Computed values

Compound	Symmetry	Case	Functional	Remark	Result
CuInSeS	I212121, #24	temperature: 300	HSE06	-	lattice thermal conductivity in its best direction at 300 K by the Boltzmann equation in HSE06 5.90 W/(m K); mean lattice thermal conductivity with one isotope of each element at 300 K by the Boltzmann equation in HSE06 5.74 W/(m K); share of the heat-carrying phonons' scattering that is by four-phonon collisions at 300 K by the Boltzmann equation in HSE06 16.6 %; free path beyond which half of the heat is carried at 300 K by the Boltzmann equation in HSE06 198.5 nm; lattice thermal conductivity along a at 300 K by the Boltzmann equation in HSE06 5.90 W/(m K); lattice thermal conductivity along b at 300 K by the Boltzmann equation in HSE06 5.52 W/(m K)
alpha-AlF3	-	-	HSE06	-	lattice thermal conductivity in its best direction at 300 K by the Boltzmann equation in HSE06 19.79 W/(m K)
Gd3CdAlS7	P63, #173	temperature: 300	HSE06	without scattering by spins	lattice thermal conductivity in its best direction at 300 K by the Boltzmann equation in HSE06 1.79 W/(m K); mean lattice thermal conductivity with one isotope of each element at 300 K by the Boltzmann equation in HSE06 1.42 W/(m K); lattice thermal conductivity along a at 300 K by the Boltzmann equation in HSE06 1.22 W/(m K); lattice thermal conductivity along b at 300 K by the Boltzmann equation in HSE06 1.22 W/(m K); lattice thermal conductivity along c at 300 K by the Boltzmann equation in HSE06 1.79 W/(m K)
MgZn2Te3	Imm2, #44	temperature: 300	HSE06	-	lattice thermal conductivity in its best direction at 300 K by the Boltzmann equation in HSE06 14.23 W/(m K); mean lattice thermal conductivity with one isotope of each element at 300 K by the Boltzmann equation in HSE06 13.93 W/(m K); share of the heat-carrying phonons' scattering that is by four-phonon collisions at 300 K by the Boltzmann equation in HSE06 19.7 %; free path beyond which half of the heat is carried at 300 K by the Boltzmann equation in HSE06 427.1 nm; lattice thermal conductivity along a at 300 K by the Boltzmann equation in HSE06 14.23 W/(m K); lattice thermal conductivity along b at 300 K by the Boltzmann equation in HSE06 13.22 W/(m K)
Y3GaO6	Cmc21, #36	temperature: 300	HSE06	-	lattice thermal conductivity in its best direction at 300 K by the Boltzmann equation in HSE06 6.22 W/(m K); mean lattice thermal conductivity with one isotope of each element at 300 K by the Boltzmann equation in HSE06 4.79 W/(m K); share of the heat-carrying phonons' scattering that is by four-phonon collisions at 300 K by the Boltzmann equation in HSE06 5.8 %; free path beyond which half of the heat is carried at 300 K by the Boltzmann equation in HSE06 36.6 nm; lattice thermal conductivity along a at 300 K by the Boltzmann equation in HSE06 4.64 W/(m K); lattice thermal conductivity along b at 300 K by the Boltzmann equation in HSE06 3.50 W/(m K)
MgBe2P2	P-3m1	-	HSE06	-	lattice thermal conductivity in its best direction at 300 K by the Boltzmann equation in HSE06 15.56 W/(m K)
Mg4HgS5	R3m, #160	-	HSE06	-	lattice thermal conductivity in its best direction at 300 K by the Boltzmann equation in HSE06 10.69 W/(m K); rise in the lattice thermal conductivity in HSE06 at 300 K with one isotope of each element 4.21 %
rock salt MgS	Fm-3m, #225	-	HSE06	-	lattice thermal conductivity in its best direction at 300 K by the Boltzmann equation in HSE06 15.72 W/(m K)